Simulation summary

Compound & Symmetry & Method & Remark & ΔE_f [eV/atom] \\
\hline
ScNi6C2Te2 & No. 6 & PBEsol & - & -0.06 \\
ZnZr2NiIn & No. 65 & PBE & - & -0.41 \\
GaAl5As6 & No. 12 & r2SCAN & doubtful: it includes the strain energy of another functional's geometry & -0.25 \\
ilmenite-type calcium tin oxide & - & PBEsol & - & -2.38 \\
lanthanum oxyselenide (La2O2Se) & No. 164 & SevenNet-0+D3(BJ) (machine-learned potential) & - & -3.21 \\
Y2LaScSi4O14 & C2 & RPBE & doubtful: it includes the strain energy of another functional's geometry & -3.02 \\
CaCu2Pt3 & Cmmm & MS2 & doubtful: it includes the strain energy of another functional's geometry & -0.39 \\
CdHgSSe & R3m & LDA & doubtful: it includes the strain energy of another functional's geometry & -0.38 \\
MoSiC2 & P-4m2 & r2SCAN & - & 0.36 \\
BaZrTe6 & No. 38 & PET-OMAD-S (machine-learned potential) & doubtful: it includes the strain energy of another functional's geometry & -0.72 \\
Ta2PdS6 & C2/m & PET-MAD-S 1.6 (machine-learned potential) & doubtful: it includes the strain energy of another functional's geometry & -1.01 \\
La2YS3 & No. 71 & revTPSS & doubtful: it includes the strain energy of another functional's geometry & -2.20 \\